Calculated properties

[r²SCAN+rVV10] Cl2IU (space group Cmcm): mean Bader charge (U) = 2.05 e, mean Bader charge (I) = -0.59 e, mean Bader charge (Cl) = -0.73 e